Calculated properties

## AlYO3 in Pnma
r2SCAN+rVV10 results
E_ST(h⁺): 0.49 eV
self-trapped hole (STH) level above E_v: 1.72 eV

## Be2Re in Fd-3m, (111) surface plane
DFT-PBE results
specific surface energy: 2.8 J m⁻²

## PdLaSb in P63mc
DFT-PBEsol results
heat of formation: -1.1 eV atom⁻¹

## Si: the Si(001) surface with 1 Cl, 1 P, 1 Si and 2 H added, structure b3694f
Our DFT code (PBEsol) results
E − E_start: -3.29 eV

## CeB2 in P6/mmm
DFT-PBE results
heat of formation: -0.5 eV atom⁻¹

## Pb5Pt3Cs2 in P6/mmm
DFT (r2SCAN) results
calculated VBM–CBM gap: 0.0 eV

## RhLa in Pm-3m
r2SCAN+rVV10 results
crystallographic density D_x: 8.90 g/cm^3
E_hull (compound itself excluded from the hull): 129 meV/atom
cohesive energy E_c: 5.67 eV atom⁻¹
total DOS at the Fermi energy: 0.63 per eV per atom

## Ru: the Ru(0001) surface with 1 C and 3 O added, structure 3d4308
Our DFT code (PBEsol) results
E − E_start: -0.40 eV

## Ge(iPr)Cl2(NHEt), 200 °C
PySCF (B3LYP, small basis) results
reaction energy on the oxide surface: -0.33 eV
base-10 logarithm of the selectivity for oxide: 2.49
log10 of the exposure required to coat the hole, in Pa·s: 5.08
log10 of the fractional coverage of the slower surface: -2.01

## SnLiS2 in P-3m1, (10-10) surface plane
r2SCAN+rVV10 results
specific surface energy: 0.2 J m⁻²

## AlScF6 in R-3
r2SCAN+rVV10 results
heat of formation: -4.1 eV atom⁻¹

## Sn3Ti2Hf3 in P63/mcm
DFT (r2SCAN) results
crystallographic density D_x: 10.05 g/cm^3
E_hull (compound itself excluded from the hull): -23 meV/atom
cohesive energy E_c: 5.26 eV atom⁻¹
total DOS at the Fermi energy: 0.52 per eV per atom

## Be2CaP2 in P-3m1
DFT (r2SCAN) results
calculated lowest direct bandgap: 1.74 eV

## MgLiCl3 in P21/m
r2SCAN+rVV10 results
crystallographic density D_x: 2.28 g/cm^3
E_hull (compound itself excluded from the hull): 21 meV/atom
cohesive energy E_c: 3.64 eV atom⁻¹

## (Mg, Te) co-doped GaP–47% InP (10^18.8 cm⁻³ Mg, 10^18.65 cm⁻³ Te) annealed at 600 °C after growth at 1000 °C in 10^−4 bar of hydrogen at anion share 0.68
HSE (33% exact exchange) defect energies in mass action results
log10 of the free hole concentration p in cm⁻³: 18.25
log₁₀(solubility/cm⁻³): 18.92
supersaturation Δμ: -0.0905 eV

## RhBiS in P213, (100) surface plane
r2SCAN+rVV10 results
valence band maximum below the vacuum level: 4.7 eV